Computed values

SevenNet-0 (machine-learned potential) run on trigonal Au2In6Sn (P-3m1, #164) finished: shear modulus (Hill average) = 5.10 GPa, Young's modulus (Hill average) = 14.67 GPa, elastic constant C11 = 46.53 GPa, elastic constant C12 = 34.32 GPa, elastic constant C13 = 37.05 GPa, elastic constant C33 = 46.18 GPa